Simulation summary

r2SCAN gives rhombohedral Rb$_{2}$K$_{2}$BeAs$_{2}$ in R$\bar{3}$m, #166 (remark: doubtful) a hole mass (harmonic mean over directions) of 1.857 m_e.
EAM (force field) predicts that orthorhombic TiNi$_{5}$ in Cmmm, #65 has a shear modulus (Hill average) of 69.46 GPa, a Young's modulus (Hill average) of 181.8 GPa, a Poisson's ratio (Hill average) of 0.309, a longitudinal speed of sound in a polycrystal of 5.583 km/s, a transverse speed of sound in a polycrystal of 2.936 km/s and an elastic Debye temperature of 430.3 K.
r2SCAN predicts that tetragonal WVO$_{4}$ in I4$_{1}$md, #109 has a lattice constant a of 6.675 Å and a lattice constant c of 5.599 Å.
r2SCAN gives a neutral vacant Zn site (next to 1 Pt and 2 Zn) in orthorhombic Y$_{2}$PtZn$_{3}$ in Pmm2, #25 (24-atom cell) a density of states within about 0.4 eV of the Fermi level of 0.619 states/eV per atom.
r2SCAN+D3(BJ)-ATM gives a (010)-oriented surface of orthorhombic Ca$_{2}$AlSi in Amm2, #38 (15.5 Å film) a surface energy of 1.09 J/m².
LDA gives a neutral vacant Ba site (next to 2 Se and 4 Te) in orthorhombic ordered BaSe$_{0.25}$Te$_{0.75}$ in Cmmm, #65 (32-atom cell, from the pure elements) (remark: doubtful: it includes the strain energy of another functional's geometry) a defect formation energy of 6.42 eV.
PBEsol gives cubic ordered Ta$_{0.5}$Nb$_{0.5}$ in Fd$\bar{3}$m, #227 a density of states within about 0.4 eV of the Fermi level of 1.379 states/eV per atom.
LDA gives a (101)-oriented surface of tetragonal W$_{2}$Cr in I4/mmm, #139 (11.6 Å film) a density of states within about 0.2 eV of the Fermi level of 0.799 states/eV per atom.